formula & symmetry & system & functional & remark & result \\
\hline
monoclinic InCu3Au4Sn4 & C2/m, no. 12 & (100) surface plane, 6.6 Å thin film & rev-vdW-DF2 & - & E_vac − EF 4.43 eV \\
SiGe & P63mc & neutral Ge vacancy (site 1 of 3), 36-atom cell, Ge-rich & MACE-MPA-0 (machine-learned potential) & - & E_f 2.75 eV \\
trigonal InSiTe3 & P-31m, no. 162 & - & DSH & - & calculated largest eigenvalue gap in the neighborhood of the Fermi level 1.166 eV; calculated E_LUMO − E_HOMO 1.166 eV \\
monoclinic AgBiF5 & C2/c, no. 15 & Hg on the Ag site, on 1 of 4 sublattice sites & HSE06 & - & near-Fermi-level density of states (DOS, window half-width ≈ 0.4 eV) 0.142 states/eV per atom \\
CaS2O6 & - & Na on the Ca site in a sheet, on 1 of 4 sublattice sites & r²SCAN+D3(BJ) & - & total spin moment per cell 1 Bohr magnetons; largest local magnetic moment (spin contribution) 0.040 Bohr magnetons \\
hexagonal HfIr6Si4 & P-6m2, no. 187 & neutral Hf on the Ir site (11-fold site), pure-element reservoirs, 33-atom supercell & HSE06 & doubtful: it includes the strain energy of another functional's geometry & E_f 0.25 eV \\
monoclinic SrFeO2Cl & C2/m, no. 12 & - & CHGNet 0.3.0 (machine-learned potential) & not the ground state; without LO-TO splitting & highest-frequency Γ mode without LO–TO splitting 506 cm^-1 \\
cubic NpH2 & Fm-3m, no. 225 & La on the Np site, on 1 of 8 sublattice sites & GGA-PBEsol & not the ground state & a 5.211 angstrom; average distance from the impurity site to the 8 nearest atoms 2.357 angstrom; change in cell volume per atom 4.148 % \\
Mg6MnGa2 & P-62m & (10-10) surface, 13.9 Å film & HSE06 & not the ground state & total magnetic moment per atom 0.47 μB per atom \\
tetragonal FeCo8 & I4/mmm, no. 139 & (100) surface plane, 11.1 Å thin film & r²SCAN & - & near-Fermi-level density of states (DOS, window half-width ≈ 0.2 eV) 0.868 states/eV per atom; spin polarization near the Fermi level -72.05 %; largest local magnetic moment (spin contribution) 2.818 Bohr magnetons \\
NbMoRuC & P-6m2 & - & PET-MAD-S 1.6 (machine-learned potential) & - & ΔEf -0.20 eV/atom \\
tetragonal Ti2RhPtCu2Al2 & P-4m2, no. 115 & neutral Al on the Cu site (site 2 of 2), 32-atom simulation cell & HSE06 & - & near-Fermi-level density of states (DOS, window half-width ≈ 0.4 eV) 0.367 states/eV per atom \\